crystal & system & theory & remark & result \\
\hline
clean Si(001)-2×1 & reaction C2H2(g) → C2H2* (addition to dangling bonds; one C atom bonds to each site) at the two atoms of one dimer (bare Ge and bare Ge), 2.36 nm² cell & transition-state theory on rev-vdW-DF2//r2SCAN+rVV10 & r2SCAN+rVV10 missed its lab check on barriers & log10 of the rate constant of crossing the barrier in s⁻¹ (from the adsorbed state, 800 °C) 11.0; log10 of the rate constant of crossing the barrier in s⁻¹ (from the adsorbed state, 1000 °C) 11.1 \\
otherwise H-terminated Si(001)-(2×1) & reaction SiH2CH3* → SiH* + CH4(g) (elimination from an adsorbed fragment; the group's CH3 leaves with one of its own H atoms) at the two atoms of one dimer (Si-SiH2CH3 and Si-H), lateral cell area of 2.36 nm² & transition-state theory on rev-vdW-DF2//r2SCAN+rVV10 & not checked against measurements & log10 of the rate constant of crossing the barrier in s⁻¹ (400 °C) -5.7; log10 of the rate constant of crossing the barrier in s⁻¹ (600 °C) -1.3; log10 of the rate constant of crossing the barrier in s⁻¹ (800 °C) 1.5; log10 of the rate constant of crossing the barrier in s⁻¹ (1000 °C) 3.4 \\
amorphous Si$_{3}$N$_{4}$ slab bearing 4.3 NH$_{2}$ and 4.3 NH per square nanometer of surface & etch step (*N)3SiF + HF(g) + H2O(g) → (*N)2SiF2 + *NH + H2O(g) (HF breaking the Si-N back bond, with H2O as the proton's relay), Si site with initial bond lengths Si-F 1.61 Å and Si-N 1.74, 1.74, 1.75 Å, breaking the 1.74 Å bond, 1.16 nm² cell & transition-state theory on rev-vdW-DF2//r2SCAN+rVV10 & r2SCAN+rVV10 missed its lab check on barriers; a lower path may exist; its edge-sharing tetrahedra may be unusually reactive; one patch of a glass that a learned potential made; one site of one small amorphous model; the surface is metastable, as it has a lower form & log10 of the rate constant of crossing the barrier in s⁻¹ (from the adsorbed state, 25 °C) -19.2; log10 of the rate constant of crossing the barrier in s⁻¹ (from the adsorbed state, 250 °C) -5.5; log10 of the rate constant of crossing the barrier in s⁻¹ (from the adsorbed state, 600 °C) 1.8 \\
low-cristobalite SiO$_{2}$(101) with 4.9 single silanol groups per square nanometre & reaction O-SiH3* + H2O → O-SiH2(OH)* + H2 (co-reactant's ligand exchange; following O-H* + SiH3(NiPr2) → O-SiH3* + HNiPr2; the grafted Si is bonded to one O of the surface), lateral cell area of 1.63 nm² & transition-state theory on rev-vdW-DF2//r2SCAN+rVV10 & r2SCAN+rVV10 missed its lab check on barriers & log10 of the rate constant of crossing the barrier in s⁻¹ (from the adsorbed state, 300 °C) 0.9; log10 of the rate constant of crossing the barrier in s⁻¹ (from the adsorbed state, 400 °C) 2.3 \\